formula, space group, functional, result, lab value
tetragonal NaLiS, "P4/nmm, No. 129", r2SCAN+rVV10, density 2.00 g/cm³; energy above competing phases -16 meV/atom; cohesive energy 3.35 eV/atom, -
Ca5Lu3Ni4, Pmm2, DFT (r2SCAN), density 4.95 g/cm³; cohesive energy 3.72 eV/atom; states at Fermi level 0.765 per eV per atom, -
orthorhombic MoO3, "Cmcm, No. 63", r2SCAN+rVV10, density 4.23 g/cm³; energy above competing phases 17 meV/atom; cohesive energy 5.71 eV/atom, "MoO3 (molybdite, Pnma): density 4.72 g/cm³ (calculated from X-ray cell); MoO3 (orthorhombic, Pnma): cohesive energy 2136 kJ/mol (atomization energy at 0 K)"
trigonal ThSiI, "P-3m1, No. 164", r2SCAN+rVV10, density 7.26 g/cm³; energy above competing phases -59 meV/atom; cohesive energy 5.29 eV/atom; states at Fermi level 0.27 per eV per atom, -